Calculated properties

Formula & Space group & Functional & Result \\
\hline
Rb2Pu3TiO12 & R-3 & r²SCAN+U & principal EFG component Vzz at the Rb site 0.16 ×10²¹ V/m²; EFG asymmetry parameter η at the Rb site 0.00; abs(CQ) for Rb 0.517 MHz; max. NQR freq. (Rb) 0.258 MHz; principal EFG component Vzz at the Ti site 0.77 ×10²¹ V/m²; EFG asymmetry parameter η at the Ti site 0.00 \\
Mg2ScNpN4 & P2/m & r²SCAN shifted to the HSE06 gap & refractive index at 589 nm in a direction 33° from the a axis 2.56; refractive index at 15° from [001] at a wavelength of 589 nm 2.98; n (E ∥ b, λ = 589 nm) 3.48 \\